Simulation summary

| compound | space group | case | theory | remark | result | observed |
|---|---|---|---|---|---|---|
| BaNi2P2 | I4/mmm | at 1.5 GPa | r2SCAN meta-GGA | - | density of electronic states g(E) within roughly 0.2 eV on either side of the Fermi level 0.674 states/eV per atom | - |
| Mg<sub>2</sub>Pd<sub>2</sub>Ga | No. 71 | - | HISS | - | computed E<sub>gap</sub> 0.0 eV | - |
| In<sub>3</sub>Al<sub>2</sub>N<sub>3</sub>P<sub>2</sub> | No. 160 | - | r2SCAN meta-GGA | - | V/N 17 Å³/atom | - |
| Cd<sub>3</sub>N<sub>2</sub> (cadmium nitride) | No. 194 | - | r2SCAN meta-GGA | - | formation energy 0.5 eV per atom | Cd3N2 (Ia-3): formation enthalpy = 158 kJ/mol (298 K) |
| Hf<sub>3</sub>Al<sub>2</sub>B<sub>4</sub> | No. 155 | -1.6% uniaxial strain along [1-100] | HISS | - | V/N 12 Å³/atom | - |
| ordered AlP<sub>0.2</sub>Sb<sub>0.8</sub> | No. 160 | - | DFT-LDA | - | harmonic mean of the directional hole effective masses 0.210 mₑ | - |
| K2AgOI | P4/mmm | - | HSE06 hybrid DFT | - | mass per unit volume 4.036 g/cc; mean nearest-neighbour (NN) spacing 2.679 angstrom; lattice parameter a 5.699 angstrom; lattice constant c 4.167 angstrom; mean distance d<sub>avg</sub> of the 2 nearest atoms from the Ag site 2.084 angstrom | - |
| SrRuNi | No. 74 | - | vdW-DF3-opt1 | - | density of electronic states g(E) within roughly 0.2 eV on either side of the Fermi level 0.992 states/eV per atom | - |
| ordered In<sub>0.25</sub>Al<sub>0.75</sub>P<sub>0.25</sub>As<sub>0.75</sub> | No. 25 | -1% uniaxial strain along [010] | HSE06 hybrid DFT | - | computed E<sub>gap</sub> 1.9 eV | - |
| MgAu<sub>2</sub>O<sub>4</sub> | No. 88 | - | DFT (PBEsol) | without LO-TO splitting | ω<sub>max</sub>(Γ) 623 cm-1 | - |
| AgAsO3 | C2/m | - | r2SCAN meta-GGA | - | formation energy -1.0 eV per atom | - |
| ordered Ge<sub>0.5</sub>Sn<sub>0.5</sub>PbC | No. 156 | - | r2SCAN meta-GGA | without LO-TO splitting | ω<sub>max</sub>(Γ) 610 cm-1 | - |
| AlInO3 | P63/mmc | - | HSE06 hybrid DFT | - | mass per unit volume 5.350 g/cc; mean nearest-neighbour (NN) spacing 2.034 angstrom; lattice parameter a 3.335 angstrom; lattice constant c 12.23 angstrom; mean distance d<sub>avg</sub> of the 6 nearest atoms from the Al site 2.107 angstrom | - |
| InBiS<sub>2</sub> | No. 12 | - | SevenNet-l3i5 (machine-learned potential) | - | Hill shear modulus 12.48 GPa; Young's modulus (Voigt–Reuss–Hill average) 34.59 GPa; Hill-averaged Poisson ratio 0.386; polycrystalline longitudinal sound velocity 3.327 km s⁻¹; v<sub>t</sub> (polycrystal) 1.435 km s⁻¹; Debye temperature (elastic) 161.7 K | - |
| Pb<sub>7</sub>SSe<sub>5</sub>Te | No. 160 | - | DFT (PBEsol) | without LO-TO splitting | ω<sub>max</sub>(Γ) 202 cm-1 | - |
| rutile SnO2 | P42/mnm | -0.75% biaxial strain in the (100) plane | HISS | - | wavenumber of the lowest-lying optical phonon at the Brillouin zone centre (negative if imaginary) 135.7 cm-1 | - |
| Ag<sub>2</sub>AlSn | No. 123 | - | SCAN+rVV10 | - | formation energy 0.1 eV per atom | - |
| ZrMo<sub>3</sub>C<sub>4</sub> | No. 139 | on the lattice of ZrTa3C4 | r2SCAN+D3(BJ)-ATM | - | computed E<sub>gap</sub> 0.0 eV | - |
| PdIr<sub>2</sub>Si<sub>2</sub> | No. 164 | - | OFR2 | - | V/N 14 Å³/atom | - |
| V<sub>2</sub>NSb | No. 194 | - | DFT (PBEsol) | without LO-TO splitting | ω<sub>max</sub>(Γ) 587 cm-1 | - |
| ZnSiPSb | No. 9 | +1.5% biaxial strain in the (001) plane, other dimensions held | DFT (PBEsol) | - | computed E<sub>gap</sub> 0.7 eV | - |
| HfZr<sub>2</sub>Ir<sub>6</sub>Pt<sub>3</sub> | No. 12 | - | DFT (PBEsol) | - | V/N 15 Å³/atom | - |
| TlInRuH6 | P312 | - | DFT (PBEsol) | - | V/N 12 Å³/atom | - |
| Zr2Ti2BiSb | I4mm | - | HSE06 hybrid DFT | - | V/N 21 Å³/atom | - |